DFT results

- AlMgON(0 1 0) slab (Pca21, No. 29), MgO termination above AlN: r2SCAN empty surface states below conduction bottom 0.62 eV, tensile surface stress averaged over directions 0.1 N/m
- β-copper(II) pyrovanadate(1 1 -1) slab, CuO3 termination above CuO: r2SCAN empty surface states below conduction bottom 0.53 eV, tensile surface stress averaged over directions 1.1 N/m
- Ga2Ca3N4(1 1 0) slab (C2/c, No. 15), Ca termination above N: r2SCAN empty surface states below conduction bottom 1.01 eV, tensile surface stress averaged over directions 1.5 N/m
- PdLa2BaO5(1 0 1) slab (P4/mbm, No. 127), La termination above 2 O: r2SCAN empty surface states below conduction bottom 1.51 eV, tensile surface stress averaged over directions 0.9 N/m
- Ni3Ta2S8(1 1 0) slab (Pbam, No. 55), Ni termination above S, S and Ta: r2SCAN empty surface states below conduction bottom 0.13 eV, tensile surface stress averaged over directions 0.1 N/m
- C10H12Br4N2Pb (C2/m), (111) surface, ending in Br over Br and 2 H: r2SCAN+rVV10 empty surface states below conduction bottom 0.13 eV, tensile surface stress averaged over directions 0.1 N/m
- w-BN (P63mc), (11-20) surface, ending in BN over BN: r2SCAN empty surface states below conduction bottom 1.40 eV, tensile surface stress averaged over directions -1.4 N/m
- B2AsP (I-42d), (110) surface, ending in B2AsP over B2AsP: r2SCAN empty surface states below conduction bottom 0.81 eV, tensile surface stress averaged over directions 0.2 N/m